Simulation summary

| Compound | System | Theory | Remark | Result |
|---|---|---|---|---|
| SiO$_{2}$(101) (α-cristobalite) terminated by 2.4 OH and 2.4 trimethylsilyloxy groups per nm² | band of the antisymmetric Si-O stretch of O bonded to two Si (the higher in wavenumber of 2 such; one mode per cell), 1.6 nm² cell | rev-vdW-DF2 | one of several forms of this termination | average length of the stretching bonds 1.637 Å |
| Si(100)-(2×1) surface made up of H–Si–Si–OH dimers with all OH groups on one side of the row | band of the symmetric Si-O stretch of O bonded to two Si (mixed with the symmetric Si-C stretch of CH3 bonded to Si; motion of the slab's own bonds; one mode per cell) at the reacting site after the step O-H* + SiMe3(NMe2) → O-SiMe3* + HNMe2, 1.2 nm² cell | r2SCAN+rVV10 | the product may have lower forms | average length of the stretching bonds 1.650 Å; bond-parallel Cartesian force constant k$_{∥}$ between the two bonded atoms 22.7 eV/Å²; share of the assigned vibration in the band 45 % |
| β-Si$_{3}$N$_{4}$(0001) (NH$_{2}$: 6.0 nm⁻², NH: 6.0 nm⁻²) | band of the symmetric N-H stretch of weakly hydrogen-bonded NH2 bonded to Si (4 modes per cell) at the reacting site before the step N-MoF5* + N2H4 → N-MoF4(NHNH2)* + HF (earlier: MoF6 binds at N-H and loses F as HF; one surface proton had also moved), 1.5 nm² cell | r2SCAN+rVV10 | - | average length of the stretching bonds 1.012 Å; bond-parallel Cartesian force constant k$_{∥}$ between the two bonded atoms 41.8 eV/Å²; hydrogen-bond length from H to F or N 2.40 Å |